First-principles data

clean GaN(10-10), reaction GeH4(g) → GeH3* + H* (dissociative adsorption; GeH3 goes to the N atom and H to the Ga atom) at two top atoms that face each other across a trough (bare Ga and bare N), 1.32 nm² cell by ωB97M-V//r²SCAN+rVV10 (remark: r2SCAN+rVV10 missed its lab check on barriers) => ΔE‡ (from the adsorbed state) 0.39 eV, ETS − E(separated reactants) -0.08 eV, barrier for the reverse reaction 1.36 eV